DFT results

With r2SCAN meta-GGA, we obtain for PbLaSn2SiP3S12 (P1) a cell volume per atom of 24 Å³ per atom.
Calculations on a (10-10)-oriented surface of trigonal LiPd<sub>2</sub>Be<sub>15</sub> (#156) with r2SCAN meta-GGA yield an E<sub>surf</sub> of 2.1 J/m².
Calculations on a (111)-oriented surface of tetragonal YZrPd<sub>6</sub> (#123) with r2SCAN meta-GGA yield a vacuum work function of 4.1 eV.
With DFT (PBEsol), we obtain for orthorhombic ScHf<sub>2</sub>N<sub>3</sub> (#71) a shear elastic modulus of 185 GPa and an E of 449 GPa.
Calculations on orthorhombic CoTi<sub>6</sub>N<sub>4</sub> (#63) with r2SCAN meta-GGA (remark: the magnetic order is undecided) yield a magnetic moment of 0.0 Bohr magnetons per atom.
Calculations on a (01-12)-oriented surface of rhombohedral AlBPN (#160) with r²SCAN+rVV10 yield an E<sub>surf</sub> of 2.0 J/m².
Calculations on cubic ScIr<sub>2</sub>Al (#225) (gap: HSE06, wavelength: 365, period: 100, width: 30, height: 150) with PBEsol, with independent particles yield a film RI at 365 nm of 3.21 and an imaginary part of the film's refractive index at 365 nm of 1.96.
With r²SCAN+rVV10, we obtain for a (14-1)-oriented surface of monoclinic (NO)F·4HF (#9) an E<sub>surf</sub> of 0.2 J/m².
With r²SCAN+rVV10, we obtain for Nb2MoO8 (P21) a shear elastic modulus of 63 GPa and an E of 155 GPa.
Calculations on a (110)-oriented surface of orthorhombic Al<sub>4</sub>SbAs<sub>3</sub> (#31) with r²SCAN+rVV10 yield an E<sub>surf</sub> of 0.8 J/m².
With r2SCAN meta-GGA, we obtain for cubic HfRuTe (#216) a shear elastic modulus of 67 GPa and an E of 175 GPa.
Calculations on orthorhombic MgGe<sub>2</sub>F<sub>6</sub> (#31) with r2SCAN meta-GGA yield an electronic contribution to the dielectric constant from r2SCAN of 2.51.
Calculations on tetragonal MgTlAlGeAs<sub>4</sub> (#82) with r²SCAN+rVV10 yield a cell volume per atom of 25 Å³ per atom.
With r2SCAN meta-GGA, we obtain for hexagonal PdTl (#194) a formation enthalpy of -0.1 eV/atom.
With r²SCAN+U, we obtain for MoF3 (P6322) a magnetic moment of 0.0 Bohr magnetons per atom.
With r2SCAN meta-GGA, we obtain for trigonal Fe<sub>2</sub>Rh<sub>3</sub>Al (#164) a magnetic moment of 1.5 Bohr magnetons per atom.
Calculations on cubic Cu<sub>6</sub>BeAl (#225) with r2SCAN meta-GGA yield a calculated electronic band gap of 0.0 eV.
Calculations on a (0001)-oriented surface of hexagonal SrAlSi (#187) with r2SCAN meta-GGA yield an E<sub>surf</sub> of 0.9 J/m².
Calculations on Cs2MgGeTe4 (Fddd) with r²SCAN+rVV10 yield a ρ of 4.48 g/cm^3, a decomposition energy ΔE<sub>d</sub> (compound minus competing phases) of -10 meV per atom and a cohesive energy per atom of 3.08 eV/atom.
Calculations on orthorhombic CaZrO<sub>3</sub> (#62) with r2SCAN meta-GGA yield a formation enthalpy of -3.6 eV/atom. Experiment gives it a formation enthalpy of -1765.2 kJ/mol (298 K).
With r²SCAN+rVV10, we obtain for a (310)-oriented surface of tetragonal CsK<sub>8</sub>Br (#139) an E<sub>surf</sub> of 0.2 J/m².
With HSE06 hybrid DFT, we obtain for MgCd3Sb8 (C222) a calculated electronic band gap of 0.7 eV.
With r²SCAN+D4, we obtain for Bi2GeS4 (R-3m) a ρ of 5.96 g/cm^3 and a decomposition energy ΔE<sub>d</sub> (compound minus competing phases) of 70 meV per atom.
Calculations on Ag4Cd4Ga3AlTe6Se6 (P2) with r2SCAN meta-GGA yield a calculated minimum direct band gap of 0.88 eV.